Computed values

We ran HSE06-D3(BJ)//r2SCAN+rVV10 on the reaction (O)2GaMe* + H2O → (O)2Ga(OH)* + CH4 (co-reactant's ligand exchange; following O-H* + GaMe3 → O-GaMe2* + CH4 and then O-H* + O-GaMe2* → (O)2GaMe* + CH4; the grafted Ga is bonded to two O of the surface) on OH-functionalized amorphous SiO₂ (4.1 groups/nm²) (cell area 1.45 nm²) (remark: r2SCAN+rVV10 missed its lab check on barriers; one patch of a glass that a learned potential made) and found that its ΔE‡ relative to the adsorbed reactants is 1.76 eV, its energy of the transition state with respect to the infinitely separated reactants is 0.76 eV and its reverse activation energy relative to the adsorbed products is 1.39 eV.